Calculations on C on O's site next to interstitial F in monoclinic HfO2 in P21/c (charge 0, spin 1/2, on the O site with 3 Hf at a mean 2.08 Å, about C1 symmetry, nucleus: O with 3 Hf at 2.02 to 2.11 Å, 2.69 Å from the atom with the most spin) with r2SCAN on HSE06 geometries (remark: a lower, rearranged state exists; in a test radical the isotropic part was over 25% off the all-electron value) yield an isotropic ¹⁷O hyperfine coupling a of -9.54 MHz and an axial ¹⁷O hyperfine coupling b (A∥ = a + 2b) of -3.04 MHz.
Calculations on interstitial H in alpha-quartz SiO2 in P3221 (charge 0, spin 1/2, about C2 symmetry, nucleus: O with 2 Si at 1.61 Å, 2.36 Å from the atom with the most spin, mean of 2 alike) with hybrid DFT (HSE06) (remark: this charge is never the stable one) yield an isotropic ¹⁷O hyperfine coupling a of -15.4 MHz, an axial ¹⁷O hyperfine coupling b (A∥ = a + 2b) of -4.27 MHz, a quadrupole coupling eQVzz/h of ¹⁷O of -5.45 MHz, a field-gradient asymmetry η of 0.18, a net spin on the atom (in its Voronoi cell) of 0.023 electrons and a net s spin on the atom (in its PAW sphere) of 0.002 electrons.
With r2SCAN on HSE06 geometries, we obtain for a vacancy of Al in α-Al2O3 in R-3c (charge +3, spin 2, about C1 symmetry, nucleus: O with 4 Al at 1.88 to 2.03 Å, 2.47 Å from the atom with the most spin) (remark: a lower, rearranged state exists; the state is in doubt; the ground state is unsure; in a test radical the isotropic part was over 25% off the all-electron value) an isotropic ¹⁷O hyperfine coupling a of -7.51 MHz and an axial ¹⁷O hyperfine coupling b (A∥ = a + 2b) of -7.70 MHz.